Simulation summary

gaseous SnH3(NMe2)
functional: PBE0-D3(BJ)
dipole moment: 0.37 D
energy of the highest-lying occupied molecular orbital: -6.09 eV
theoretical energy difference between the LUMO and the HOMO: 5.76 eV
zero point energy: 266.3 kJ mol⁻¹
standard molar entropy at 298 K: 350 J/(mol K)
ω of the strongest IR band (harmonic): 1950 cm^-1

isolated Hg⁰–Pb⁰ atom pair, lowest-energy state found, μ > 0 for Pb(δ+) polarity
functional: scalar-relativistic r2SCAN
electric dipole moment μ(r = 1.6 Å): -0.02 D
electric dipole moment μ(r = 1.8 Å): -0.32 D
electric dipole moment μ(r = 2 Å): -0.55 D
electric dipole moment μ(r = 2.2 Å): -0.74 D
electric dipole moment μ(r = 2.4 Å): -0.90 D
electric dipole moment μ(r = 2.6 Å): -1.01 D

gaseous In(iPr-fmd)2, name: bis(N,N'-diisopropylformamidinato)indium
functional: ωB97M-V without VV10//ωB97X-D3(BJ)
dipole moment: 1.33 D

gaseous Al(SiH2F)F2
functional: ωB97X-D3(BJ)
dipole moment: 1.57 D

an isolated pair of neutral Ne and Zn atoms, lowest electronic state found, positive if the Zn end is positive
functional: scalar-relativistic r2SCAN
electric dipole moment μ(r = 2.8 Å): -0.39 D
electric dipole moment μ(r = 3 Å): -0.25 D

gaseous NbI5, the monomer of Nb2I10, from the crystal with space group P-1, 1 formula unit per primitive cell
functional: rev-vdW-DF2
dipole moment: 0.02 D
smallest harmonic vibrational wavenumber ν̃_min: 20 cm^-1

gaseous ZnCl(NH2), name: amidochlorozinc
functional: ωB97M-V without VV10//ωB97X-D3(BJ)
dipole moment: 2.26 D

gaseous MoO(SiH3)(OH)F2
functional: ωB97X-D3(BJ)
dipole moment: 3.43 D

gaseous Ir(Me-amd)(cod), Me-amd: N,N'-dimethylacetamidinato, cod: 1,5-cyclooctadiene
functional: PBE0-D3(BJ)
dipole moment: 2.66 D
energy of the highest-lying occupied molecular orbital: -5.32 eV
theoretical energy difference between the LUMO and the HOMO: 4.70 eV
zero point energy: 825.4 kJ mol⁻¹
standard molar entropy at 298 K: 543 J/(mol K)
ω of the strongest IR band (harmonic): 2992 cm^-1

gaseous Mo(N(CH3)2)Cl3
functional: ωB97X-D3(BJ)
dipole moment: 5.35 D

gaseous MoOCl3, name: trichlorooxomolybdenum
functional: ωB97M-V without VV10//ωB97X-D3(BJ)
dipole moment: 0.87 D

gaseous BiMe2(OiPr)
functional: PBE0-D3(BJ)
dipole moment: 1.78 D
energy of the highest-lying occupied molecular orbital: -6.71 eV
theoretical energy difference between the LUMO and the HOMO: 6.01 eV
zero point energy: 443.4 kJ mol⁻¹
standard molar entropy at 298 K: 458 J/(mol K)
ω of the strongest IR band (harmonic): 1167 cm^-1